First-principles data

Calculations on Sn diffusion along the coincidence interface of Mo(001) with TiN(001) (matched at 8:9 surface cells, rotated by 45°, TiN strained by -0.7% and -0.7%) with r2SCAN (remark: this method missed its lab check; an idealized interface) yield a migration energy of the Sn–vacancy pair on Mo sites along [010] of 2.56 eV, a migration energy of the Sn–vacancy pair on Mo sites along [-100] of 2.56 eV, a tin interstitial or interstitialcy migration barrier in the [010] direction of 2.17 eV and a tin interstitial or interstitialcy migration barrier in the [-100] direction of 2.17 eV.